Simulation summary

| compound | case | theory | remark | gain of s electrons in the atom's sphere (relative to the same atom without the defect) |
|---|---|---|---|---|
| amorphous InGaZnO₄ | In atom (with a share of the trapped electrons; neighbours O at 2.14, 2.32, 2.46 and 2.47 Å; nearest metal Zn at 3.04 Å; 2.65 Å from the defect) at interstitial H (charge -1; as a hydroxyl; nearest metals Zn at 2.3 Å, Zn at 2.5 Å, Zn at 2.6 Å, In at 2.7 Å and Ga at 3.3 Å) | r2SCAN meta-GGA | a learned potential made the glass; it may ionize in a larger cell; metals trap two of the electrons, and in HSE06 such forms are almost never as stable as charge +1 | 0.27 |